Calculated properties

1. Cu2 O4 W1 (P-1): r2SCAN density 7.10 g/cm³, energy above competing phases 54 meV/atom, cohesive energy 5.36 eV/atom
2. ordered In0.2Al0.8Sb (I-4), carriers: holes: PBEsol, with the gap widened to HSE06's electronic permittivity with the gap widened to HSE06's 10.8, static permittivity with the gap widened to HSE06's 12.3